Calculated properties

## Ti3Pt3Ge2Si in P3m1, (11-20) surface, 8.4 Å film
GGA-PBE results
EA: 4.21 eV

## Nb3S4 in P6_3/m, point defect Vac_Nb^0, 28-site supercell
GGA-PBEsol results
average DOS within approximately ±0.4 eV of the Fermi level: 0.436 states/eV per atom

## PbHgS2 in P4/mmm
SCAN results
remark: doubtful: it includes the strain energy of another functional's geometry
enthalpy of mixing ΔH_mix from the Fm-3m end members PbS and HgS: 31.04 meV/atom

## Ga4Al2P2As3Sb in Cm
GGA-PBEsol results
directionally averaged hole effective mass (harmonic mean): 0.191 m_e
enthalpy of mixing ΔH_mix from the Cm end members Ga6P2As3Sb and Al6P2As3Sb: 4.988 meV/atom

## 2H-WTe2 in P6_3/mmc
rVV10 results
remark: doubtful: it includes the strain energy of another functional's geometry
formation energy: 0.10 eV per atom
lab value: WTe2 (Pmn21): formation enthalpy = -38 kJ/mol (single crystal, 298.15 K, fluorine combustion calorimetry)

## Mo2SSeTe2 in P3m1, point defect Vac_Te^0 (site 2 of 2), 24-atom host supercell, chemical potentials taken from the elemental phases
DFT-LDA results
remark: doubtful: it includes the strain energy of another functional's geometry
energy of formation: 2.55 eV

## NbWSi4 in C2/m, (100) surface, 12.0 Å film
GGA-PBE results
computed electronic band gap: 0.00 eV

## Hf2ZrW3N6 in P-6
GGA-PBEsol results
formation energy: -1.26 eV per atom